Simulation summary

[DFT-r2SCAN] trigonal Yb2GdIn3 in P-3m1, trigonal (remark: doubtful: the cell and its end members may not have kept one structure): energy of mixing ΔE_mix (reference states: YbIn and GdIn, both in space group Pm-3m) = 2.620 meV per atom